r2SCAN gives Al substituting for Si in NiSi (Pmmn) (1 in 16) a unit-cell edge length a of 2.925 Å, a lattice parameter b of 3.307 Å, a lattice parameter c of 4.693 Å, an average distance from the dopant site to its 6 nearest neighbors of 2.416 Å and a ΔV/V (per-atom volumes) of 0.276 %. PBEsol predicts that the (001) surface of Ta (Im-3m) (16.4 Å film) has a specific surface energy of 2.74 J/m2. In the lab, Ta (bcc, Im-3m) shows a mean surface energy of 2.9 J/m² (value for 0 K). PBE predicts that a (11-20) slab of NiTiSi4 (R-3m) (5.5 Å slab) has a work function φ of 4.65 eV. SevenNet-l3i5 (machine-learned potential) gives a neutral Ta-site vacancy (VTa) in WTaS2Se2 (P-6m2) (24-atom cell, μ_i = μ_i(pure element)) (remark: doubtful: it includes the strain energy of another functional's geometry) a formation enthalpy of 4.79 eV. PBE+D3(BJ) gives a 2D slab of PtPBr (P3m1) (layer count 1) an E_form of -0.20 eV per atom. PBE+D3(BJ) predicts that SnPbI4 (P2/m) has a volume of 40.9 Å³/atom. SevenNet-0 (machine-learned potential) gives a neutral Zr-on-Hf antisite defect (ZrHf) in NbZrHf2O8 (Amm2) (24-atom cell, μ_i = μ_i(pure element)) a formation enthalpy of 0.56 eV. PBE gives fcc copper an electronic density of states near the Fermi level (within about 0.2 eV) of 0.305 states/eV per atom and a mean Fermi speed of 10.89 10⁵ m/s. PBE+D3 gives the (11-20) surface of Hg2STe (R3m) (6.5 Å film) an ionisation energy of 5.09 eV. PBEsol predicts that MnNb (Cmmm) has an electronic density of states near the Fermi level (within about 0.2 eV) of 1.096 states/eV per atom, a mean Fermi speed of 3.857 10⁵ m/s, a DOS spin polarization near E_F of 34.69 % and a maximum local spin moment of 0.661 Bohr magnetons. PBEsol gives GaAlAs2 (Cm) a unit-cell edge length a of 26.36 Å, a lattice parameter b of 4.027 Å and a lattice parameter c of 6.959 Å. WC gives Sn2KRbO3 (R-3m) (remark: doubtful: it includes the strain energy of another functional's geometry) an alloy formation enthalpy from the R-3m parent compounds K2Sn2O3 and Rb2Sn2O3 of 3.263 meV/atom.